First-principles data

crystal & case & method & remark & lg θeq for molecular adsorption at 250 °C, with no reactions considered \\
\hline
amorphous SiO2 film surface with an areal OH density of 4.1/nm² & tricarbonyl(trimethylenemethane)ruthenium adsorbed on a full inhibitor layer of trimethoxy(phenyl)silane (bound by SiPh(OMe)3 + H* → SiC8H11O2* + CH4O; 2.1 per nm²), less one molecule per cell,, 1.45 nm² cell, gas at 10 Pa & transition-state theory on rev-vdW-DF2//r2SCAN+rVV10 & not checked against measurements; one patch of a glass that a learned potential made; the reference layer relaxed to a lower form; the slab has a lower form; with estimated vibrations & -7.9 \\
Ru(0001) (clean surface) & RuO4 adsorbed on a full inhibitor layer of benzaldehyde (bound by benzaldehyde → C7H5O* + ½ H2; 2.5 per nm²), less one molecule per cell,, 1.57 nm² cell, gas at 10 Pa & transition-state theory on rev-vdW-DF2//r2SCAN+rVV10 & not checked against measurements; the adsorbed precursor has a lower state, perhaps behind a barrier; with estimated vibrations & 0.0 \\
W(110) (clean surface) & tetrakis(dimethylamido)hafnium adsorbed on a full inhibitor layer of isopropanol (bound by iPrOH → C3H7O* + ½ H2; 4.0 per nm²), less one molecule per cell,, 1.48 nm² cell, gas at 10 Pa & transition-state theory on optB88-vdW//r2SCAN+rVV10 & not checked against measurements; with estimated vibrations & -7.7 \\
chlorinated (-111) face of monoclinic-phase HfO2 with 2.3 singly coordinated and 6.9 bridging Cl ligands per nm² & MoOCl4 adsorbed, 1.31 nm² cell, gas at 10 Pa & transition-state theory on ωB97M-V//r2SCAN+rVV10 & not checked against measurements; includes the strain of a crowded layer & -6.9 \\
OH- and NH-terminated β-Si3N4(0001) (6.0 OH/nm², 6.0 NH/nm²) & tricarbonyl(trimethylenemethane)ruthenium adsorbed on a full inhibitor layer of (dimethylamino)trimethylsilane (bound by SiMe3(NMe2) + H* → SiC3H9* + C2H7N; 2.0 per nm²), 1.50 nm² cell, gas at 10 Pa & transition-state theory on optB88-vdW//r2SCAN+rVV10 & not checked against measurements; the slab has a lower form; with estimated vibrations & -9.1 \\
Mo(110) (clean surface) & bis(acetylacetonato)dioxomolybdenum adsorbed on a full inhibitor layer of aniline (bound by aniline → C6H6N* + ½ H2; 2.6 per nm²), 1.54 nm² cell, gas at 10 Pa & transition-state theory on optB88-vdW//r2SCAN+rVV10 & not checked against measurements; with estimated vibrations & -2.7 \\
amorphous Al2O3 film surface with an areal OH density of 7.2/nm² & dicarbonyl(methylcyclopentadienyl)(nitrosyl)molybdenum adsorbed on a full inhibitor layer of aniline (bound by aniline + OH* → C6H6N* + H2O; 4.5 per nm²), less one molecule per cell,, 1.11 nm² cell, gas at 10 Pa & transition-state theory on optB88-vdW//r2SCAN+rVV10 & not checked against measurements; one patch of a glass that a learned potential made; the slab has a lower form; with estimated vibrations & -6.9 \\
Cu(111) (clean surface) & tetrakis(dimethylamido)hafnium adsorbed on a full inhibitor layer of acetylacetone (enol) (bound by Hacac → C5H7O2* + ½ H2; 2.7 per nm²), less one molecule per cell,, 1.48 nm² cell, gas at 10 Pa & transition-state theory on rev-vdW-DF2//r2SCAN+rVV10 & not checked against measurements; the inhibitors move aside, over an unknown barrier; with estimated vibrations & -11.7 \\